Computed values

compound	system	functional	remark	BE(N 1s) relative to the Fermi edge with single-line experimental calibration [eV]
clean Ir(111)	N atom (bonded to C and Ta, and to Ir of the surface) of intact adsorbed Ta(NtBu)(NEt2)3, surface concentration Γ = 0.63 nm⁻²	RPBE ΔSCF on r2SCAN+rVV10 geometries	its lab check passed, but had no case like this	396.92